crystal, system, method, remark, XPS chemical shift of Zr 3d5/2 from the substrate component [eV]
"hydroxylated monoclinic ZrO2(-111), with 4.5 bridging OH per nm²", "surface Zr atom (bonded to 6 O, and to N of the adsorbate; 1.2 Å below the adsorbate-free surface's top heavy atom) beside the adsorbed product of the step (O)2Zr(NMe2)2* + H2O → (O)2Zr(NMe2)(OH)* + HNMe2 (earlier: Zr(NMe2)4 binds at O-H and loses NMe2 as HNMe2, then the grafted group loses NMe2 as HNMe2 to another O-H), coverage 0.75 per nm²", PBEsol ΔSCF on r2SCAN+rVV10 geometries, "its lab check passed, but had no case like this; the product may have lower forms; less sure for a transition metal in a compound", 0.01